Task: estimate the DD-PBE0 on HSE06 geometries result for a defect pair of lanthanum incorporated on the zirconium sublattice and aluminum incorporated on the zirconium sublattice in m-ZrO2 (charge -1, spin 1/2, about C1 symmetry, nucleus: Zr with 7 O at 2.02 to 2.34 Å, 3.62 Å from the atom with the most spin) (remark: this charge is never the stable one).
Answer: quadrupole coupling eQVzz/h of ⁹¹Zr -28.7 MHz and net spin on the atom (in its Voronoi cell) -0.001 electrons

Q: What does r2SCAN+rVV10 give for a C atom (bonded to 3 H and N; one of 8 alike) of intact adsorbed Ti(NMe2)4 on Mo(110), with half a layer of O in threefold hollows (2×1) (coverage 0.89 per nm²) (remark: at best metastable, as a reacted form is lower)?
A: The shortest bond length C-H is 1.09 Å, the longest bond length C-H is 1.10 Å, the bond length C-N is 1.47 Å and the height above the adsorbate-free surface's top heavy atom is 1.8 Å.

Q: What does HISS give for a regular silicon–oxygen bond near the interface of SiO2 on Si0.75Ge0.25(001) strained to silicon (0.8 Å into the amorphous SiO2 from interface 1, total charge 0, reaction: Si-O + H2O → Si-OH + H-O) (remark: one path at one site in one model; the bonds that change differ from those named; not checked against measurements)?
A: The forward barrier is 2.18 eV, the reverse barrier is 0.51 eV and the reaction energy (final less initial state) is 1.67 eV.

Q: What does r²SCAN give for the phosphorus interstitial in RhAl (No. 221) (energetically preferred site, P with 2 Al and 4 Rh neighbors) (remark: rough, from a coarse k-mesh)?
A: The relaxation volume is 25.2 Å³.

Q: What does r2SCAN on HSE06 geometries give for Sc on Mg's site next to a vacancy of Mg in MgO (Fm-3m) (charge +1, spin 1, about C2v symmetry, nucleus: O with 6 Mg at 2.08 to 2.14 Å, 2.94 Å from the atom with the most spin, mean of 4 alike) (remark: HSE06, which gave the structure, may spread the hole too far; in a test radical the isotropic part was over 25% off the all-electron value)?
A: The isotropic ¹⁷O hyperfine coupling a is -1.87 MHz and the axial ¹⁷O hyperfine coupling b (A∥ = a + 2b) is -2.91 MHz.

Q: What does ωB97M-V//ωB97X-D3(BJ) give for the dissociation of gas-phase BCl2(NiPr2)⁺ into BCl(NiPr2)⁺ and Cl (remark: not checked against measurements)?
A: The dissociation energy at 0 K is 2.36 eV.

Q: What does HSE give for the H interstitial near the amorphous Al2O3/bixbyite In2O3(001) interface (0.9 Å into the bixbyite In2O3 from interface 1, bonded to 1 O at charge +1, bonded to 1 Al + 1 In at charge -1) (remark: one site in one model; one charge is only metastable; includes a wider rearrangement of the stack; its depth differs with its charge; this method missed its lab check)?
A: The transition level above valence band of amorphous Al2O3 (+1/-1) is 4.25 eV and the transition level below conduction band of amorphous Al2O3 (+1/-1) is 1.19 eV.

Task: estimate the HSE result for a defect pair of a nitrogen self-interstitial and silicon incorporated on the aluminum sublattice in wurtzite AlN (charge +1, spin 1/2, about Cs symmetry, nucleus: N with 1 N at 1.35 Å, 1 Si at 1.70 Å and 3 Al at 2.17 to 2.24 Å, part of the defect and with the most spin).
Answer: net p spin on the atom (in its PAW sphere) 0.318 electrons

Task: estimate the r2SCAN+rVV10 result for a gain peak (mostly the symmetric C-H stretch of CH3 bonded to Si) in the infrared difference spectrum (after less before, reacting groups only, field normal to the surface, 20 cm-1 line width) of the step O-H* + SiMe3(NMe2) → O-SiMe3* + HNMe2 on OH/H-terminated Ge(100)-(2×1) (one of each per dimer, all OH on the same side of the dimer row) (lateral cell size 1.3 nm²) (remark: not checked against measurements; the product may have lower forms).
Answer: infrared intensity gained (per cell, as that of one line of the same height) 2.0 km/mol

Q: What does GGA-PBEsol give for the band of the C-H stretch of CH3 bonded to N (the 5th highest in wavenumber of 7 such; 2 modes per cell) at the reacting site after the step Ta(NMe2)5 → Ta(NMe2)4* + NMe2* on bare Ru(0001) (1.0 nm² cell) (remark: such values missed their lab check in r2SCAN+rVV10; another conformer than in r2SCAN+rVV10; the product may have lower forms)?
A: The harmonic wavenumber (intensity-weighted mean) is 2796 cm-1.

Task: estimate the rev-vdW-DF2 result for Al(CH3)2 adsorbed on (110)-oriented, Al/Ir-terminated IrAl after prior adsorption of 2.9 CH2CHCH2 per nm² (simulation cell of 1.02 nm² in the surface plane) (remark: this method missed its lab check on clean surfaces).
Answer: formation energy (against Al(s), CH4(g) and H2(g)) -0.46 eV and change in adsorption energy from the clean surface (positive if weaker) 0.02 eV

Q: What does r2SCAN + T-matrix and Boltzmann transport give for boron incorporated on the gallium sublattice in corundum-type Ga2O3 (1E20 defects/cm3 of charge +4, B relaxes away from the ideal site, phonon scattering by carriers not included) (remark: this method missed its lab check on dopants that give free carriers; the defect's scattering is probably a little low; rough, as an atom is too loosely held to be harmonic)?
A: The lattice thermal conductivity at 300 K (perpendicular to c) is 8.83 W/(m K) and the lattice thermal conductivity at 300 K (along c) is 10.6 W/(m K).

Q: What does HSE give for Sc on La's site in hexagonal La2O3 (P-3m1) (charge +1, spin 1/2, about Cs symmetry, nucleus: La with 7 O at 2.34 to 2.80 Å, 2.8 Å from the atom with the most spin, mean of 2 alike) (remark: the isotropic part lacks core polarization)?
A: The principal ¹³⁹La hyperfine value (smallest in size) is -10.7 MHz, the principal ¹³⁹La hyperfine value (middle in size) is -12.0 MHz and the principal ¹³⁹La hyperfine value (largest in size) is -14.0 MHz.

Task: estimate the HISS result for a defect pair of an oxygen vacancy and carbon incorporated on the oxygen sublattice in monoclinic HfO2 (No. 14) (at O sites with 4 Hf neighbors (average 2.20 Å) and 3 Hf neighbors (average 2.08 Å), spin moment 1 μB in the -1 charge state and 0 μB in the -2 charge state, with the -2 charge state in a metastable structure) (remark: such values missed their lab check).
Answer: relaxation energy (charge -1, from the geometry of charge -2) 1.05 eV, Huang Rhys factor (charge -1, from the geometry of charge -2) 35, effective phonon energy (charge -1, along the -1/-2 configuration coordinate) 24 meV, relaxation energy (charge -2, from the geometry of charge -1) 0.97 eV, Huang Rhys factor (charge -2, from the geometry of charge -1) 33 and effective phonon energy (charge -2, along the -1/-2 configuration coordinate) 23 meV

Q: What does TASK on r2SCAN geometries give for GaAlAs2 (P-4m2) with Cd on 3.12% of the Al sites (3.4×10²⁰ cm⁻³) (ordered alloy, periodic array of neutral dopants, at the undoped r2SCAN lattice, no spin-orbit coupling) (remark: the same calculation in HSE06 missed its lab check)?
A: The optical effective mass (undoped host with as many holes in rigid bands) is 0.464 m_e and the unscreened plasma energy (undoped host with as many holes in rigid bands) is 1.01 eV.

Q: What does PBEsol with a finer k-mesh on r2SCAN+rVV10 geometries give for a shorted capacitor of polar (Pca21) HfO2 (001) between CoAl(110) electrodes (8 cation planes thick, CsCl-type CoAl strained to fit the film, abrupt single-domain model, polarization counted from cubic fluorite) (remark: the same calculation in HSE06 missed its lab check; the electrode is strained by up to 7.3%)?
A: The hole barrier (interface that the polarization points toward) is 1.90 eV.

Q: What does PBE0-D3(BJ)/SMD//B3LYP-D4 give for the aqueous cleavage of the Si-N bond of Si(NH2)3-NH2 (a cluster model of silicon nitride) by HF2⁻ (4 further explicit waters, etchant at 1 mol/L, associative path) (remark: this method missed its lab check; ωB97M-V's Si-N barriers are far below those from measured etch rates)?
A: The Gibbs energy barrier at 25 °C (largest rise from the reactants or any minimum reached first) is 31.4 kJ/mol and the log10 of the Eyring rate per bond in s⁻¹ (25 °C, 1 mol/L of etchant) is 7.3.

Task: estimate the rev-vdW-DF2 result for an ordered monolayer of the carboxylic acid C8H8O2 (R-COOH → RCOO* + H*, R = benzyl, H* on a surface anion) on bare α-Al2O3(0001) (3.41 molecules per nm², 2 per cell) (remark: this kind of calculation missed its lab check; such changes were mostly too negative).
Answer: change in work function on coating (the step in the vacuum level, with no band bending) -1.20 eV

Q: What does ωB97M-V/SMD//B3LYP-D4 give for the aqueous cleavage of the Si-N bond of Si(NH2)2(OH)-NHSiH3 (a cluster model of silicon nitride) by HF with acetic acid (3 further explicit waters, etchant at 1 mol/L, its parts already together, associative path) (remark: this method missed its lab check; the change with temperature is unreliable; probably overstates the barrier, as another protonated group would leave first; ωB97M-V's Si-N barriers are far below those from measured etch rates)?
A: The Gibbs energy barrier at 80 °C (largest rise from the reactants or any minimum reached first) is 27.5 kJ/mol and the log10 of the Eyring rate per bond in s⁻¹ (80 °C, 1 mol/L of preassociated etchant) is 8.8.

Q: What does DD-RSH-CAM + a hydrogenic model with r2SCAN's band mass give for the copper interstitial in Zn4SeS3 (No. 215) (alloy with ordered site occupancies) (remark: a lower state may be missing; less sure for a partly filled d or f shell; this method missed its lab check)?
A: The transition level above valence band (+1/0) is 3.67 eV and the transition level below conduction band (+1/0) is 0.03 eV.

Task: estimate the r2SCAN+rVV10 result for a surface Si atom (bonded to 2 Si, and to O of the adsorbate; 0.3 Å below the adsorbate-free surface's top heavy atom; one of 2 alike) beside reacted RuO4 (inserted into a surface Si-Si bond) on p(2×2) asymmetric-dimer reconstruction of clean Si(100) (0.85 nm⁻² coverage) (remark: other products may be lower).
Answer: shortest bond length Si-Si 2.33 Å, longest bond length Si-Si 2.39 Å and bond length Si-O (to the adsorbate) 1.60 Å

Task: estimate the HSE06 on r2SCAN geometries result for an O atom (bonded to 2 In and 1 Zn; 3.17 Å from the defect) at an O vacancy (charge +2; the missing O was bonded to 2 In, 1 Ga and 1 Zn; nearest metals In at 2.1 Å, Ga at 2.4 Å, In at 2.7 Å, Zn at 2.7 Å and In at 3.5 Å) in amorphous oxide with a metal composition of In:Ga:Zn = 2:1:1 (remark: such values missed their lab check; a learned potential made the glass).
Answer: quadrupole coupling C_Q of ¹⁷O 6.05 MHz

Q: What does r²SCAN give for Cl on O's site in amorphous In-Ga oxide (In:Ga = 2:1) (remark: a learned potential made the glass; not checked against measurements; only 4 of 8 sites gave a value; the sites that gave a value needn't be typical; some of the neutral vacancies are shallow in r2SCAN, and may ionise in a larger cell)?
A: The standard deviation over sites of the Fermi level, counted upwards from the conduction band minimum, at which the ion takes two electrons and parts into a neutral O vacancy and a distant ion (charge +1) is 0.34 eV.

Q: What does rev-vdW-DF2 give for CH3 adsorbed on Al-terminated γ-TiAl(110) precovered with 4.4 Al(CH3) per nm² (simulation cell of 1.37 nm² in the surface plane)?
A: The net Bader charge on the adsorbate is -0.75 e, the work function change on adsorption is 0.10 eV and the highest harmonic wavenumber of the adsorbate is 3008 cm-1.

Q: What does HSE06 + one-dimensional multiphonon theory give for nitrogen incorporated on the oxygen sublattice in cubic Sc2O3 (total magnetization (μB): 2 for q = +3, 1 for q = +2) (remark: one charge is never the lowest (negative U); the repulsion is overstated; such values missed their lab check badly, and real capture can be far faster)?
A: The direct multiphonon capture cross-section at 300 K (hole capture at charge +2) is 4.8e-20 cm², the direct multiphonon capture cross-section at 150 K (hole capture at charge +2) is 2.1e-21 cm², the direct multiphonon capture cross-section at 450 K (hole capture at charge +2) is 1.9e-19 cm², the direct multiphonon capture coefficient at 300 K (hole capture at charge +2) is 2.1e-13 cm³/s and the activation energy of the capture cross-section near 300 K (hole capture at charge +2) is 0.10 eV.

Task: estimate the r2SCAN + Landauer transport result for Ag at the Σ11 (113)[1-10] symmetric tilt grain boundary in fcc Rh (substituting for Rh, 2.78 solute atoms per nm²) (remark: this method missed its lab check on pure metals' clean boundaries; may not be converged).
Answer: specific resistance added to the clean boundary's 0.126 fΩ m², specific resistance 0.320 fΩ m², mean electron reflection probability 43.1 % and Landauer conductance per area 1.346 ×10¹⁵ S/m²

Task: estimate the r²SCAN result for an O atom (bonded to 1 In, 2 Ga and 1 Zn; 2.79 Å from the defect) at an O vacancy with one H 4.4 Å away (charge +1; as H on metal; the missing O was bonded to 2 Ga and 1 Zn; the metals nearest to the vacant site are Ga at 1.8 Å, Ga at 2.0 Å, Zn at 2.7 Å, Zn at 2.9 Å and Zn at 3.2 Å) in amorphous phase of InGaZnO4 (3 K/ps quench) (remark: such values missed their lab check; a learned potential made the glass).
Answer: quadrupole coupling C_Q of ¹⁷O 2.24 MHz and field-gradient asymmetry η 0.52

Q: What does PBEsol on r2SCAN geometries give for interstitial Ti in amorphous Ti38B25N37 (atom relaxed after insertion at the largest voids, unweighted mean over sites) (remark: not checked against measurements; a learned potential made the glass; the glass settled further at some sites)?
A: The solution energy (against bulk Ti) is -2.07 eV.

Q: What does rev-vdW-DF2 give for an ordered monolayer of the carboxylic acid C7H5F9O2 (R-COOH → RCOO* + ½ H2, R = 1H,1H,2H,2H-perfluorohexyl) on pristine Al(111) (areal density 2.42 nm⁻², 1-molecule supercell)?
A: The number of gauche bonds in the tails is 0 per cell, the mean number of bonds to the surface is 2 per molecule and the mean bond length from the molecule's O to the surface's Al is 1.92 Å.

Task: estimate the HSE result for a defect pair of an oxygen self-interstitial and sulfur incorporated on the oxygen sublattice in α-quartz SiO2 (charge +1, spin 1/2, about C1 symmetry, nucleus: O with 1 S at 1.57 Å and 1 Si at 1.69 Å, 1.57 Å from the atom with the most spin).
Answer: net p spin on the atom (in its PAW sphere) 0.181 electrons

Task: estimate the r²SCAN result for holmium-doped HfO2, monoclinic P21/c polymorph, 18.8% cation-site substitution, 4.69% of O sites vacant as compensation (fully relaxed, single Hf26Ho6O61 SQS).
Answer: mean static permittivity (at fixed strain) 17.1, lowest principal static permittivity (at fixed strain) 15.2, middle principal static permittivity (at fixed strain) 17.5 and highest principal static permittivity (at fixed strain) 18.5

Task: estimate the RPBE at r2SCAN's lattice result for a defect pair of silicon incorporated on the indium sublattice and gallium incorporated on the indium sublattice in c-In2O3 (charge +1, C1 symmetry, local vibrational mode: the highest of 4 found about its light atoms, mainly a stretch of O-Si) (remark: its lab check passed, but had no case like this).
Answer: harmonic wavenumber 786 cm-1